First-principles data

free-standing 2H-WSe2 monolayer with Fe at the W site
functional: rev-vdW-DF2
remark: a lower bound, as the guest's own compounds aren't counted; not checked against measurements
E_form of the neutral defect, W-rich, Fe reference: bcc bulk: 2.18 eV
E_form of the neutral defect, Se-rich, Fe reference: bcc bulk: 0.70 eV